First-principles data

BaAu2GeSe4 (I222)
functional: r²SCAN+rVV10
centroid of the Ba-projected phonon DOS: 67 1/cm
centroid of the Au-projected phonon DOS: 73 1/cm
centroid of the Ge-projected phonon DOS: 199 1/cm
centroid of the Se-projected phonon DOS: 147 1/cm

zinc gallium selenide (ZnGa2Se4) (P-42m)
functional: r²SCAN + SOC
undoped thermopower S at 900 K with relaxation time inversely proportional to the DOS: -859 μV K⁻¹